[DFT (PBE)] Zr3N2 (R-3c): lattice constant a = 5.655 Å, lattice constant c = 15.74 Å, density = 6.894 g/cm³, mean distance to the nearest neighbour = 2.270 Å, shortest distance between two atoms = 2.270 Å
[DFT (PBE)] Sr2HfRuO6 (I4/m), substitutional fluorine impurity at the oxygen site (F_O) (6-fold site), 16.7% F substitution (remark: doubtful): density of states within about 0.4 eV of the Fermi level = 0.281 states/eV per atom, spin polarisation near the Fermi level = -67.13 %
[DFT (PBEsol)] orthorhombic LaInO3 (Pnma), (100) surface, 8.9 Å film: calculated band gap = 2.14 eV
[LAK] Mo3Al3SiGe2 (C2) (remark: doubtful: it includes the strain energy of another functional's geometry): energy of mixing from MoAlGe and MoAlSi in the P3212 structure = 3.235 meV/atom
[DFT (LDA)] PtSSe (P21/m), two-dimensional crystal, number of layers: 1: cleavage energy = 0.45 J/m2
[r2SCAN+rVV10] SnGeSe2 (Pmc21), two-dimensional crystal, layer count 3: calculated smallest direct gap = 0.812 eV
[DFT (r2SCAN)] NaBiS2 (R-3m), (11-20) surface, 16.1 Å film: ionization energy = 4.96 eV
[HSE06@PBE] ZrSnS4, (110) film, about 8 Å thick ({100} on the underlying cubic axes), with Te for the outermost S: calculated smallest direct gap = 1.085 eV
[PET-MAD-S 1.6 (machine-learned potential)] tungsten sulfoselenide (P-3m1), neutral vacant tungsten site (Va_W) (next to 6 S), 36-atom supercell, elemental reference states (remark: doubtful: it includes the strain energy of another functional's geometry): formation energy = 5.50 eV
[DFT (PBEsol)] potassium dithioferrate (C2/c), substitutional selenium impurity at the sulfur site (Se_S), site fraction 1/16: largest spin moment on one atom = 2.689 μB
[DFT (r2SCAN)] vanadium disilicide (P3112): density of states within about 0.4 eV of the Fermi level = 0.437 states/eV per atom
[r2SCAN+D3(BJ)-ATM] Bi2SO5 (Aem2) (remark: doubtful: it includes the strain energy of another functional's geometry): formation energy = -1.37 eV/atom
[DFT (PBE)] iron(001) surface (Fm-3m), 10.2 Å thick layer: work function = 4.83 eV; vs experimental value: Fe (Im-3m): work function 4.4 eV ((001) face, approximate value)
[DFT (LDA)] ZrMoS4 (P-6m2), neutral Mo-on-Zr antisite, 24-atom cell, from the pure elements (remark: doubtful: it includes the strain energy of another functional's geometry): formation energy = 1.72 eV
[MACE-MPA-0 (machine-learned potential)] HfZr3 (P63/mmc): volume = 23.2 Å³/atom
[PBE+D3(BJ)] HfTaS2Se2 (P2/m), two-dimensional crystal, number of layers: 1: density of states within about 0.2 eV of the Fermi level = 0.361 states/eV per atom
[DFT (PBE)] CaCu2O3 (Pmmn), neutral vacant oxygen site (Va_O) (4-fold site), 24-site supercell: density of states within about 0.4 eV of the Fermi level = 0.330 states/eV per atom
[DFT (LDA)] beta-Sn3N4 (P63/m) (remark: doubtful: the gap is so narrow that the bands may be crossed or inverted): calculated band gap = 0.10 eV; vs experimental value: Sn3N4 (γ, spinel, Fd-3m): band gap 1.6 eV (direct, approximate)
[DFT (PBE)] In5N2P3(100) surface (Imm2), 7.8 Å thick layer (remark: doubtful: it includes the strain energy of another functional's geometry): surface energy = 0.59 J/m2
[DFT (PBEsol)] Ta2BP(11-20) surface (R-3m), 5.0 Å thick layer: work function = 4.58 eV
[DFT (PBE)] SnSi2Ge3 (Cm) (remark: doubtful: it includes the strain energy of another functional's geometry): formation energy = 0.09 eV/atom
[DFT (PBEsol)] LiGaC (F-43m): birefringence (extraordinary less ordinary index) = 0.000
[AM05] R8 silicon(11-20) surface (R-3), 11.8-Å-thick slab passivated with hydrogen: calculated smallest direct gap = 0.758 eV; vs experimental value: bulk Si (diamond, Fd-3m): smallest direct gap 3.35 eV (0 K, at zone centre)
[SCAN] beta-germanium nitride (P63/m) (remark: doubtful: it includes the strain energy of another functional's geometry): formation energy = -0.13 eV/atom; vs experimental value: Ge3N4 (phase not stated): formation enthalpy -15.1 kcal/mol (298 K)